a-HfO2 with an OH site density of 6.7 sites/nm², reaction [C4H9S]* + InMe3 → Me* + [C4H9S]InMe2 (InMe3 = trimethylindium) at a full inhibitor layer of butanethiol (bound by BuSH + OH* → C4H9S* + H2O; 3.3 per nm²), less one molecule per cell,, 1.19 nm² periodic slab, gas held at 10 Pa | transition-state theory on ωB97M-V//r2SCAN+rVV10 (remark: not checked against measurements; no saddle was found; one patch of a glass that a learned potential made; the products lie above the transition state; with estimated vibrations) | log10(net TOF / s⁻¹) at 150 °C, without competing reactions -15.9 | log10(net TOF / s⁻¹) at 250 °C, without competing reactions -11.8 | log10(net TOF / s⁻¹) at 350 °C, without competing reactions -9.0
bare TiN(100) surface, reaction Mo(CO)6 → Mo(CO)5* + CO* at a full inhibitor layer of acetic acid (bound by AcOH → C2H3O2* + ½ H2; 5.6 per nm²), less one molecule per cell,, 1.78 nm² periodic slab, gas held at 10 Pa | transition-state theory on rev-vdW-DF2//r2SCAN+rVV10 (remark: not checked against measurements; a higher saddle may lie on the way; the product can fall back, so it assumes a further step that takes 1 s; with estimated vibrations) | log10(net TOF / s⁻¹) at 150 °C, without competing reactions -14.2 | log10(net TOF / s⁻¹) at 250 °C, without competing reactions -14.5 | log10(net TOF / s⁻¹) at 350 °C, without competing reactions -14.7
a-SiO2 with an OH site density of 4.1 sites/nm², reaction CCTBA → Co2(CO)5(C6H10)* + CO (CCTBA = dicobalt hexacarbonyl tert-butylacetylene) at a full inhibitor layer of (dimethylamino)trimethylsilane (bound by SiMe3(NMe2) + H* → SiC3H9* + C2H7N; 2.8 per nm²), less one molecule per cell,, 1.45 nm² periodic slab, gas held at 10 Pa | transition-state theory on ωB97M-V//r2SCAN+rVV10 (remark: not checked against measurements; from a constrained structure, not a true saddle; its electronic state is in doubt; one patch of a glass that a learned potential made; the slab has a lower form; with estimated vibrations) | log10(net TOF / s⁻¹) at 150 °C, without competing reactions -6.1 | log10(net TOF / s⁻¹) at 250 °C, without competing reactions -5.1 | log10(net TOF / s⁻¹) at 350 °C, without competing reactions -4.3
(2×2)-O/Ru(0001) with 1/4 ML of O at hcp sites, reaction [C4H9S]* + Ru(EtCp)2 → EtCp* + [C4H9S]Ru(EtCp) (Ru(EtCp)2 = bis(ethylcyclopentadienyl)ruthenium) at a full inhibitor layer of butanethiol (bound by BuSH → C4H9S* + ½ H2; 5.7 per nm²), less one molecule per cell,, 1.76 nm² periodic slab, gas held at 10 Pa | transition-state theory on optB88-vdW//r2SCAN+rVV10 (remark: not checked against measurements; an inhibitor lifts off the surface, over an unknown barrier; from a constrained structure, not a true saddle; the final products' energy is unknown; the reference layer relaxed to a lower form; with estimated vibrations) | log10(net TOF / s⁻¹) at 150 °C, without competing reactions -50.0 | log10(net TOF / s⁻¹) at 250 °C, without competing reactions -40.5 | log10(net TOF / s⁻¹) at 350 °C, without competing reactions -34.0
W (110), bare, reaction [C4H9S]* + WF6 → F* + [C4H9S]WF5* at a full inhibitor layer of butanethiol (bound by BuSH → C4H9S* + ½ H2; 6.1 per nm²), 1.48 nm² periodic slab, gas held at 10 Pa | transition-state theory on r2SCAN+rVV10 (remark: not checked against measurements; a higher saddle may lie on the way; an inhibitor lifts off the surface, over an unknown barrier; from a constrained structure, not a true saddle; includes a rearrangement of the surface; the adsorbed precursor is ionized, so this holds only at about one per cell; the product can fall back, so it assumes a further step that takes 1 s; the top may be a constrained point on the way into the layer; with estimated vibrations) | log10(net TOF / s⁻¹) at 250 °C, without competing reactions -12.9 | log10(net TOF / s⁻¹) at 400 °C, without competing reactions -13.1 | log10(net TOF / s⁻¹) at 550 °C, without competing reactions -13.3